Computed values

C_1 on Nb(110); r2SCAN+rVV10 (remark: the adatom is metastable, as it's lower once it enters or rearranges the surface); d<sub>min</sub>(adatom–Nb) at the lowest-energy adsorption site: 2.05 angstrom; adsorption height at the most stable site, measured from the clean surface's topmost atom: 0.25 angstrom; Bader charge at the preferred adsorption site: -1.72 e; magnitude of the Hirshfeld atomic spin population N↑ − N↓ of the adatom at the minimum-energy site: 0.00 μB